Computed values

- Pca2₁ Hf₀.₅Zr₀.₅O₂ with 3.12% Zn on cation sites, compensated by vacancies on 1.56% of O sites, coherent with the (111) plane of the polar phase at +2% biaxial strain, in its own most stable orientation, one SQS supercell (Zr₁₆Hf₁₅ZnO₆₃): r²SCAN (remark: not checked against measurements) shortest edge of the pseudocubic cell 5.093 Å, middle edge of the pseudocubic cell 5.118 Å, longest edge of the pseudocubic cell 5.317 Å
- c-boron nitride, Rh substituting for B: r²SCAN (remark: the spin is unsure) unpaired electrons (charge +2) 0.0, unpaired electrons (charge +1) 1, unpaired electrons (charge -1) 3, unpaired electrons (charge -2) 2, local moment on the Rh atom (charge +1, in its PAW sphere) 0.52 μB, local moment on the Rh atom (charge -1, in its PAW sphere) 1.66 μB
- a-InGaZnO₄ with 6.9 surface OH sites per nm², band of the O-H stretch of hydrogen-bonded OH bonded to two Zn (one mode per cell) at the reacting site after the step O-SiH2(NEt2)* + H2O → O-SiH2(OH)* + HNEt2 (earlier: SiH2(NEt2)2 binds at O-H and loses NEt2 as HNEt2), lateral cell size 1.2 nm²: rev-vdW-DF2 (remark: such values missed their lab check in r2SCAN+rVV10; one small patch, and a learned potential made the glass; the product may have lower forms) harmonic wavenumber 3493 cm-1
- amorphous In-Ga-Zn oxide (In:Ga:Zn = 2:3:1), O atom (bonded to 1 In and 2 Ga; 3.39 Å from the defect) at an O vacancy holding one H (charge -1; as H on metal; the missing O was bonded to 1 In and 2 Ga; nearest metals Ga at 1.7 Å, In at 1.8 Å, Ga at 2.1 Å, Ga at 3.0 Å and Ga at 3.5 Å): HSE06 on r²SCAN geometries (remark: such values missed their lab check; a learned potential made the glass; the structure isn't a minimum in HSE06; metals trap two of the electrons, and in HSE06 such forms are almost never as stable as charge +1; includes a lasting rearrangement of the glass) quadrupole coupling C_Q of ¹⁷O 5.26 MHz
- the reaction Ir(cyclo[CH2CHCHCHCHCH])* → Ir* + cyclo[CH2CHCHCHCHCH]* on Ir(100): harmonic transition-state theory on rev-vdW-DF2 (remark: this method missed its lab check on barriers; an earlier saddle may be higher) log10 of the forward rate constant in s⁻¹ (200 °C) 5.5, log10 of the forward rate constant in s⁻¹ (300 °C) 6.6, log10 of the forward rate constant in s⁻¹ (400 °C) 7.4, log10 of the backward rate constant in s⁻¹ (300 °C, per site at unit coverages) 1.7
- HZO (HfZrO₄) (No. 7), Mn substituting for Hf, polar orthorhombic phase, Hf and Zr in alternate (001) planes, charge -1, spin 2, about C1 symmetry, nucleus: O with 1 Mn at 1.97 Å, 1 Hf at 2.07 Å and 1 Zr at 2.20 Å, 1.97 Å from the atom with the most spin: HSE isotropic ¹⁷O hyperfine coupling a 0.23 MHz, axial ¹⁷O hyperfine coupling b (A∥ = a + 2b) 2.01 MHz, net spin on the atom (in its Voronoi cell) -0.011 electrons, net s spin on the atom (in its PAW sphere) -0.001 electrons, net p spin on the atom (in its PAW sphere) -0.025 electrons
- GaF3(01-12) at its fivefold site, ligand transfer F* + AlCl(CH3)2 → Cl* + AlF(CH3)2, which hands Cl to a top Ga atom (originally bonded to 5 F; already with 1 Cl in place of as many F), 2.01 nm² cell: rev-vdW-DF2//r²SCAN+rVV10 (remark: r2SCAN+rVV10 missed its lab check on barriers; a higher saddle may lie on the way; no saddle was found; other bonds change too; the ligand ends on another atom) activation barrier (from the start of the path) 1.44 eV
- reaction Cu(dmap)2(g) + 2 Al(CH3)3(g) → Cu(s) + 2 Al(dmap)(CH3)2(g) + 2 CH3(g), dmap: 1-dimethylamino-2-propoxide: r²SCAN+rVV10//rev-vdW-DF2 (remark: this method missed its lab check, putting depositions too far uphill) electronic reaction energy -1.63 eV, reaction free energy with each gas at 1 bar (200 °C) -2.16 eV, reaction free energy with each gas at 1 bar (300 °C) -2.25 eV, reaction free energy with each gas at 1 bar (400 °C) -2.34 eV
- hydrolysis of Si(OH)₃–OSiH₃ (a cluster mimicking SiO₂) at the Si–O bond promoted by H₃PO₄(aq), extra explicit waters: 3, etchant: 1 M, mechanism: associative: r²SCAN-D4/SMD//B3LYP-D4 (remark: this method missed its lab check) Gibbs energy of the third intermediate relative to the separated reactants (adduct, 25 °C) 62.7 kJ/mol
- cubic SrTiO3 (Pm-3m) with Mo on 6.25% of the Ti sites (1.0×10²¹ cm⁻³), periodic array of neutral dopants, at the undoped r2SCAN lattice, site symmetry m-3m, no spin-orbit coupling: LAK on r²SCAN geometries (remark: not checked against measurements; another form is close in energy, and other methods may prefer it; its carriers are neither clearly free nor bound) calculated mean energy of the majority-spin impurity band in the gap (above the valence band edge) 2.19 eV, calculated bottom of the majority-spin impurity band in the gap (above the valence band edge) 1.96 eV, calculated top of the majority-spin impurity band in the gap (above the valence band edge) 2.38 eV, filling of the majority-spin impurity band in the gap 67 %, share on Mo of the majority-spin impurity band in the gap 56 %, share on Mo's neighbors of the majority-spin impurity band in the gap 14 %
- gallium arsenide (GaAs), Ta substituting for Ga, q = +1, S = 1/2, n_def = 1 × 10²⁰ cm⁻³, no scattering by free electrons or holes: r²SCAN + T-matrix and Boltzmann transport (remark: this method missed its lab check on dopants that give free carriers; the defect's scattering is probably a little low; leaves out scattering by the defect's spin or reorientation; the force constants are rough; sensitive to a small gap between the defect's levels) lattice thermal conductivity at 300 K (free paths limited by boundaries to 20 nm) 5.08 W/(m K), lattice thermal conductivity at 300 K (free paths limited by boundaries to 100 nm) 9.10 W/(m K), lattice thermal conductivity at 300 K (free paths limited by boundaries to 1000 nm) 14.0 W/(m K)
- a shorted capacitor of polar (Pca21) Hf0.5Zr0.5O2 (001) between W(110) electrodes, 8 cation planes thick, ordered alloy, bcc W strained to fit the film, abrupt single-domain model, polarization counted from cubic fluorite, with Hf in place of all the outermost cations at its top interface, polarized toward the top interface: PBEsol on r²SCAN+rVV10 geometries (remark: not checked against measurements) out-of-plane electric field in the film (negative if it opposes the polarization) 2.3 MV/cm
- hydroxylated rutile SnO₂(110), 4.7 OH_t and 4.7 OH_b per nm², O atom (in C2H8NOSn; bonded to H and Sn) of the adsorbed product of the step (O)2Sn(NMe2)2* + H2O → (O)2Sn(NMe2)(OH)* + HNMe2 (earlier: Sn(NMe2)4 binds at O-H and loses NMe2 as HNMe2, then the grafted group loses NMe2 as HNMe2 to another O-H), θ = 0.78 nm⁻²: PBEsol ΔSCF on r²SCAN+rVV10 geometries (remark: not checked against measurements; one NMe2 had taken a further hydrogen beforehand, which the equation doesn't show; the product may have lower forms) core-level O 1s binding-energy shift (relative to O bonded to 2 H in gaseous H2O) -2.94 eV
- the aqueous oxidation of the Si-Si bond of SiF3-SiH3 (a cluster model of silicon) by H2O2 with F⁻, 3 further explicit waters, etchant at 1 mol/L, its parts already together, multistep oxidation: ωB97M-V/C-PCM//B3LYP-D4 (remark: this method missed its lab check; no saddle was found, so a constrained structure stands in for it) Gibbs energy of the first transition state relative to the separated reactants (Si-F forms, 25 °C) 34.4 kJ/mol
- Ni(CH2CHCH2)(CH2CCH2) adsorbed on Ni-terminated δ-Ni2Si(100) (axes b < a < c) precovered with 8.6 SiCl per nm², 1.05 nm² cell: optB88-vdW//rev-vdW-DF2 (remark: the same calculation in rev-vdW-DF2 missed its lab check on clean surfaces; the surface itself rearranges; the layer rearranges into a lower form than its reference; an adsorbed state may be short-lived) formation energy (against Ni(s), CH4(g) and H2(g)) 8.04 eV
- gaseous SeH(hmds), name: (bis(trimethylsilyl)amido)hydridoselenium: G0W0@ωB97X-D3(BJ)//ωB97X-D3(BJ) binding energy of occupied level 7 (counted from the highest, with levels of like energy grouped) 13.4 eV, binding energy of occupied level 8 (counted from the highest, with levels of like energy grouped) 13.8 eV, binding energy of occupied level 9 (counted from the highest, with levels of like energy grouped) 14.2 eV, binding energy of occupied level 10 (counted from the highest, with levels of like energy grouped) 14.6 eV, binding energy of occupied level 11 (counted from the highest, with levels of like energy grouped) 15.2 eV, binding energy of occupied level 12 (counted from the highest, with levels of like energy grouped) 16.7 eV
- interstitial H atom near the interface of Al₂O₃ with Al₀.₂₅Ga₀.₇₅N(0001), a-Al₂O₃ on Ga-face Al₀.₂₅Ga₀.₇₅N(0001), interface 1, 5.1 Å into the a-Al₂O₃, 1 O neighbours for q = +1, 2 Al for q = -1: r²SCAN (remark: one site in one model; its depth differs with its charge; the same calculation in HSE06 missed its lab check) transition level above valence band of Al0.25Ga0.75N (+1/-1) 2.58 eV
- tungsten disilicide (WSi₂) (No. 139), Be dissolved, chemical potentials bounded by the elemental phases or spontaneous vacancy formation, competing compounds not considered: r²SCAN (remark: not checked against measurements; may not be converged with the cell's size; this route is in doubt) equilibrium activation energy of diffusion as an interstitial, from its most stable site (W-rich) 5.75 eV, equilibrium activation energy of diffusion as an interstitial, from its most stable site (Si-rich) 5.28 eV
- MgF₂(110) surface, reaction Mg(CH3COO)2* → Mg vacancy + Mg(CH3COO)2(g) at a top Mg atom (originally bonded to 5 F), lateral cell area of 1.58 nm²: r²SCAN+rVV10 (remark: not checked against measurements; a state may be metastable) desorption energy of the etch product 5.64 eV
- near-interface Ge vacancy in SiO₂/Si₀.₇₅Ge₀.₂₅(110) (Si₀.₇₅Ge₀.₂₅ pseudomorphic to Si), 4.8 Å into Si₀.₇₅Ge₀.₂₅ from interface 1, 1 Ge/3 Si-bonded site, E_F at VBM(Si₀.₇₅Ge₀.₂₅), Ge reservoir: r²SCAN (remark: one site in one model; a nearby site is lower; a lower state of another sort isn't counted; not checked against measurements) formation energy (charge 0) 3.35 eV
- gaseous Co(SiCl3)(CO)4, name: tetracarbonyl(trichlorosilyl)cobalt: binary-encounter-Bethe (BEB) theory on G0W0 levels//ωB97X-D3(BJ) (remark: not checked against measurements) total electron-impact ionization cross section at 70 eV 26.4 Å², total electron-impact ionization cross section at 100 eV 26.7 Å², total electron-impact ionization cross section at 200 eV 22.6 Å², total electron-impact ionization cross section at 500 eV 14.1 Å², total electron-impact ionization cross section at 1000 eV 8.74 Å²
- nickel disilicide (NiSi₂) (No. 225), carbon trapped by the nickel vacancy, C at a site neighboring 4 Si: r²SCAN+rVV10 on rescaled r²SCAN geometries (remark: not checked against measurements) binding energy of interstitial C to the vacancy (positive if they attract, without zero-point energy) 1.60 eV, binding energy of interstitial C to the vacancy (positive if they attract, with zero-point energy from r2SCAN) 1.60 eV
- process HF + SiF₃(CH₂CH₂SiH₃) → SiH₃(CH₂CH₃) + SiF₄ in the aqueous phase, pure water as a continuum only, non-dissociated solutes at 1 mol/L: ωB97M-V/SMD//B3LYP-D4 (remark: checked against only a few measurements; the continuum hydrates HF too weakly) Gibbs energy of reaction at 25 °C -104.4 kJ/mol, electronic energy of reaction -99.5 kJ/mol
- dimerized Si(100)-(2×1) slab with one Si–NH₂ and one Si–H bond per dimer (all Si–NH₂ on the same side of the row), band of the wag of NH2 bonded to Si (4 modes per cell) at the reacting site before the step N-H* + MoO2Cl2 → N-MoO2Cl* + HCl, lateral cell size 1.2 nm²: r²SCAN+rVV10 harmonic wavenumber (intensity-weighted mean) 534 cm-1, harmonic wavenumber with D in place of H 430 cm-1